DFT results

| Formula | Symmetry | System | Theory | Result |
|---|---|---|---|---|
| product complex of the gas-phase reaction Al(CH3CH(CH3)O)(CH3)2 + Si(NH2)(OSiH3)3 → Al(CH3CH(CH3)O)(CH3)(NH2) + Si(CH3)(OSiH3)3 | - | singlet; second reactant: a molecular model of an amino group on oxide; surface modeled: silicon oxynitride | ωB97X-D3(BJ) | Al-C distance (bond that the reaction breaks) 4.22 Å; Al-C Mayer bond order (bond that the reaction breaks) 0.00; Si-N distance (bond that the reaction breaks) 3.66 Å; Si-N Mayer bond order (bond that the reaction breaks) 0.00; Al-N distance (bond that the reaction forms) 1.80 Å; Al-N Mayer bond order (bond that the reaction forms) 1.16 |
| NiSi | Pnma | aluminum–carbon pair, where aluminum replaces silicon and carbon is displaced from the center of a vacant nickel site,, isostructural with MnP, 96 atomic sites per supercell | r2SCAN | Al-C distance (in the most stable configuration found) 2.17 Å |